Computed values

According to RPBE on rescaled rev-vdW-DF2 geometries, Al/Ir-terminated IrAl(110) with one outermost Al atom replaced by Rh (remark: the same calculation in rev-vdW-DF2 missed its lab check on pure metals) has a Rh_Al defect formation energy with chemical potentials from solid Rh and solid Al of 2.46 eV and an energy of segregation from the corresponding site 4.4 Å deep to this site (negative if favorable) of -0.83 eV.

According to RPBE on r2SCAN geometries, substitutional Sn on the Ti site in amorphous TiN (site average) (remark: not checked against measurements; a learned potential made the glass) has a substitution energy with bulk Sn and bulk Ti as reference states of 4.63 eV.

At the RPBE on rescaled rev-vdW-DF2 geometries level, the Si-terminated tetragonal WSi2(112) surface with one Si atom at 4.4 Å depth replaced by S (remark: the same calculation in rev-vdW-DF2 missed its lab check on pure metals) shows an E_sub (S from H2S(g) − H2(g), Si to Si(s)) of 1.60 eV.

At the PBEsol on r2SCAN geometries level, substitutional Si on the Ti site in amorphous Ti42C17N41 (site average) (remark: not checked against measurements; a learned potential made the glass) shows a substitution energy with bulk Si and bulk Ti as reference states of 2.34 eV.

At the BEEF-vdW on rescaled rev-vdW-DF2 geometries level, substitutional C at a site 0.7 Å below the Mo(111) surface (relaxed C position: off-site) (remark: the same calculation in rev-vdW-DF2 missed its lab check on pure metals; a host atom moved far off its site; metastable, as a structure with a displaced host atom lies lower) shows a formation energy of substitutional C at the Mo site with respect to CH4(g) − 2 H2(g) and Mo(s) of 2.26 eV and an energy of segregation from the corresponding site 5.2 Å deep to this site (negative if favorable) of -1.74 eV.

According to PBEsol on r2SCAN geometries, substitutional Mo on the Hf site in amorphous Hf41Si11N48 (site average) (remark: not checked against measurements; a learned potential made the glass) has a substitution energy with bulk Mo and bulk Hf as reference states of 2.76 eV.

At the RPBE on rescaled rev-vdW-DF2 geometries level, a single Mg-for-Cu substitution 3.5 Å under the terminating Al plane of θ-CuAl2(001) (remark: the same calculation in rev-vdW-DF2 missed its lab check on pure metals) shows a Mg_Cu defect formation energy with chemical potentials from solid Mg and solid Cu of 1.63 eV.

According to r2SCAN+rVV10 on rescaled rev-vdW-DF2 geometries, substitutional Ru at a site 1.8 Å below the Cu(100) surface (remark: the same calculation in rev-vdW-DF2 missed its lab check on pure metals) has a Ru_Cu defect formation energy with chemical potentials from solid Ru and solid Cu of 1.07 eV and an energy of segregation from the corresponding site 5.4 Å deep to this site (negative if favorable) of 0.08 eV.

According to RPBE on rescaled rev-vdW-DF2 geometries, a single B-for-Ni substitution 0.5 Å under the mixed Ni–Si termination of NiSi(111) (indexed with b < a < c, B off-site after relaxation) (remark: the same calculation in rev-vdW-DF2 missed its lab check on pure metals) has an energy to replace one nickel atom with boron, referred to gaseous BH3 less 3/2 H2 and to ferromagnetic solid nickel of 0.96 eV and an energy of segregation from the corresponding site 4.0 Å deep to this site (negative if favorable) of -0.74 eV.

At the BEEF-vdW on rescaled rev-vdW-DF2 geometries level, one Ag-for-Al substitution 2.8 Å deep in RuAl(100) with Al termination (remark: the same calculation in rev-vdW-DF2 missed its lab check on pure metals) shows an Ag_Al defect formation energy with chemical potentials from solid Ag and solid Al of 3.24 eV and an energy of segregation from the corresponding site 5.8 Å deep to this site (negative if favorable) of -0.34 eV.

At the BEEF-vdW on rescaled rev-vdW-DF2 geometries level, substitutional F at a site 1.5 Å below the W(100) surface (relaxed F position: off-site) (remark: the same calculation in rev-vdW-DF2 missed its lab check on pure metals; metastable, as a structure with a displaced host atom lies over 1 eV lower) shows a F-for-W substitutional energy with μ(F) = E(HF, gas) − ½E(H2, gas) and μ(W) = E(solid W) per atom of 4.55 eV and an energy of segregation from the corresponding site 4.6 Å deep to this site (negative if favorable) of -0.66 eV.

According to RPBE on rescaled rev-vdW-DF2 geometries, Mg in place of one Ir atom 0.6 Å below the Si-terminated IrSi(011) surface (axes b < a < c, Mg relaxes off the site) (remark: the same calculation in rev-vdW-DF2 missed its lab check on pure metals) has a Mg_Ir defect formation energy with chemical potentials from solid Mg and solid Ir of 0.32 eV and an energy of segregation from the corresponding site 3.5 Å deep to this site (negative if favorable) of -0.31 eV.

According to rev-vdW-DF2, Hf in place of one Si atom in the top plane of the Ru/Si-terminated CsCl-type RuSi(110) surface (remark: this method missed its lab check on pure metals) has a Hf_Si defect formation energy with chemical potentials from solid Hf and solid Si of -0.67 eV and an energy of segregation from the corresponding site 4.2 Å deep to this site (negative if favorable) of -0.21 eV.

According to RPBE on rescaled rev-vdW-DF2 geometries, a single substitutional Ga impurity in the surface plane of Pd(100) (remark: the same calculation in rev-vdW-DF2 missed its lab check on pure metals) has a substitutional impurity formation energy (μ_Ga set by gaseous GaH3 minus 3/2 H2, μ_Pd by bulk solid Pd) of -3.13 eV and an energy of segregation from the corresponding site 3.9 Å deep to this site (negative if favorable) of 0.10 eV.

At the rev-vdW-DF2 level, one Ti atom filling a single Si vacancy in the top atomic layer of the Si-terminated (10-12) facet of NbSi2 (remark: this method missed its lab check on pure metals) shows a Ti_Si defect formation energy with chemical potentials from solid Ti and solid Si of 1.19 eV and an energy of segregation from the corresponding site 4.1 Å deep to this site (negative if favorable) of 0.22 eV.

At the rev-vdW-DF2 level, substitutional B at a site 1.8 Å below the Ir(100) surface (relaxed B position: off-site) (remark: this method missed its lab check on pure metals; the real surface reconstructs, unlike this one) shows a substitutional impurity formation energy (μ_B set by gaseous BH3 minus 3/2 H2, μ_Ir by bulk solid Ir) of -0.90 eV and an energy of segregation from the corresponding site 3.8 Å deep to this site (negative if favorable) of -1.58 eV.